DFT results

a (20-23) grain boundary in Ru, second form by r²SCAN (CP2K, on a learned potential's structure) => specific resistance AR 0.7124 fΩ m²
B in a void of the film (site 3, with 3 Ti, 4 Ge and 1 Si as neighbours) at a contact of amorphous Ti0.50(Si,Ge)0.50 on Si0.5Ge0.5, sample 16 by PET-MAD (a learned potential, unrelaxed) => segregation energy ΔE_seg vs. bulk -0.17 eV
C hopping along CH2(for O)-Si⁴⁺-CH2(for O) at a Si(110)/SiO2 interface, model D (around 32: Si-O-Si 158° and 128°) by PET-MAD (a learned potential) => ΔE of the hop 4.33 eV, migration barrier 4.60 eV
Σ11(113) grain boundary in Co with substitutional P at the loose site by PET-OMATPES (a learned potential) => ΔE_seg per defect -0.447 eV, grain boundary formation energy -0.119 J m⁻², grain boundary expansion 0.969 Å
P-for-Si substitution in layer 2 of a-Ti₀.₅₀(Si,Ge)0.50/Si₀.₅Ge₀.₅ interface sample 14 (site 1, NN: 2 Ge + 2 Si) by PET-MAD (a learned potential, unrelaxed) => segregation energy ΔE_seg vs. bulk -0.501 eV
a Σ5(310) grain boundary in Co with B in hole 1 and B in hole 3 and its tight atom taken out by PET-OMATPES (a learned potential) => ΔE_seg per defect -1.53 eV, grain boundary formation energy -0.775 J m⁻², grain boundary expansion 0.975 Å
As at film void site 2 (neighbors Ti ×2, Ge ×2, Si ×3) in a-Ti₀.₅₀(Si,Ge)0.50/Si₀.₅Ge₀.₅ contact stack sample #5 by r²SCAN (VASP, relaxed) => segregation energy ΔE_seg vs. bulk -1.34 eV, ΦBn shift 0.0849 eV, ΔV on dopant incorporation 13.0 Å³
Se for Si in plane 4 (site 1, with 4 Si as neighbours) at a contact of amorphous Co0.50Si0.50 on Si, sample 2 by r²SCAN (VASP, relaxed) => segregation energy ΔE_seg vs. bulk -0.841 eV, ΦBn shift -1.25 eV, ΔV on dopant incorporation 3.14 Å³
C-decorated Σ11(113) Cu GB (interstitial positions 1 and 3 occupied) by r²SCAN (our DFT code, relaxing) => ΔE_seg per defect -0.653 eV, grain boundary formation energy -1.62 J m⁻², grain boundary expansion 1.39 Å
O on Ni/Ni/Co(0001) (ε = +1.5%) by the mean of r²SCAN and BEEF-vdW => oxygen adsorption energy (θ = 1/4 ML) -2.52 eV, change in surface work function upon adsorption of 1/4 ML 0.74 eV, energy change on swapping the surface and subsurface layers under oxygen 0.00 eV per atom
O/Ag(111) system after a total O₂ exposure of 3 L at T = 350 K by kinetic Monte Carlo on PET-MAD (a learned potential) => O* coverage 0.16 ML
O adsorbed on monolayer Fe on Ag(111) under -4.8% strain by BEEF-vdW (Quantum ESPRESSO) => oxygen adsorption energy (θ = 1/4 ML) -3.75 eV, differential O adsorption energy from 1/4 to 1/2 ML -3.14 eV, adsorption energy E_ads of the O added between 1/2 and 1 ML -2.08 eV, change in surface work function upon adsorption of 1/4 ML 0.40 eV, ω⊥ of adsorbed O at θ = 1/4 ML 331 cm^-1